Computed values

Within r2SCAN on r2SCAN+rVV10 geometries, a surface Si atom (bonded to 3 Ti, and to C and Co of the adsorbate; 0.2 Å above the adsorbate-free surface's top heavy atom) beside reacted CoCp(CO)2 (split into C5H5Co (on Si and Ti), CO (on Ti) and CO (on Si and Ti)) on pristine C54 TiSi2(001) (coverage 0.64 per nm²) (remark: the thin slab distorts; the surface is metastable, as it has a lower form; other products may be lower) is found to have a ground-state QTAIM charge of Si of 0.49 e and a final-state partial charge on Si from Bader analysis, including the charge of the core hole of -0.28 e.